{"formula": "gaseous SO", "case": "name: sulfur monoxide", "xc": "binary-encounter-Bethe (BEB) theory on G0W0 levels//ωB97X-D3(BJ)", "remark": "not checked against measurements", "total cross section for ionization by electron impact at 12 eV [Å²]": 0.154, "total cross section for ionization by electron impact at 15 eV [Å²]": 0.512, "total cross section for ionization by electron impact at 20 eV [Å²]": 1.46, "total cross section for ionization by electron impact at 30 eV [Å²]": 2.96, "total cross section for ionization by electron impact at 50 eV [Å²]": 4.29, "total cross section for ionization by electron impact at 70 eV [Å²]": 4.65}